{"compound": "lanthanum gold selenide LaAuSe2", "space_group": "No. 57", "system": "(110) surface, top layer Se, then La, from the bulk band edges", "method": "HSE06", "IP [eV]": 5.23}
{"compound": "monoclinic aluminium niobate", "system": "(111) surface, top layer O, then NbO and Al, from the bulk band edges", "method": "r2SCAN", "IP [eV]": 7.67}
{"compound": "LiBH4·H2O", "space_group": "No. 14", "system": "(001) surface, top layer O, then H, from the bulk band edges", "method": "HSE06", "IP [eV]": 8.54}
{"compound": "zincochromite (zinc chromite)", "system": "(311) surface, top layer half a plane of Cr, then 3 O, from the bulk band edges", "method": "HSE06", "IP [eV]": 6.77}
{"compound": "potassium thioarsenate", "space_group": "No. 62", "system": "(011) surface, top layer half a plane of S, then S, from the bulk band edges", "method": "r2SCAN+rVV10", "IP [eV]": 5.76}
{"compound": "InAlO3", "space_group": "P63/mmc", "system": "(10-11) surface, ending in half a plane of In over 2 O, from the bulk band edges", "method": "HSE06", "IP [eV]": 6.47}
{"compound": "calcium manganese oxide Ca5MnO6", "space_group": "No. 12", "system": "(101) surface, top layer Ca5MnO6, then Ca5MnO6, from the bulk band edges", "method": "r2SCAN+U", "IP [eV]": 3.63}
{"compound": "barium hafnium titanium oxide Ba3Hf2TiO9", "space_group": "No. 164", "system": "(10-12) surface, top layer half a plane of O, then Ba3Hf2TiO3, from the bulk band edges", "method": "r2SCAN", "IP [eV]": 5.07}
{"compound": "diindium tritelluride", "space_group": "No. 44", "system": "(010) surface, top layer In, then Te, from the bulk band edges", "method": "r2SCAN+rVV10", "IP [eV]": 5.18}
{"compound": "trigonal bismuth fluoride", "system": "(10-10) surface, top layer F, then BiF, F, F and BiF, from the bulk band edges", "method": "r2SCAN", "IP [eV]": 7.94}
{"compound": "Ba3CaSn2 intermetallic", "space_group": "No. 72", "system": "(110) surface, top layer Sn, then Ba, from the bulk band edges", "method": "r2SCAN", "IP [eV]": 2.77}
{"compound": "Na2UO2(BO3)", "space_group": "No. 63", "system": "(110) surface, top layer O, then O, from the bulk band edges", "method": "r2SCAN+U", "IP [eV]": 4.90}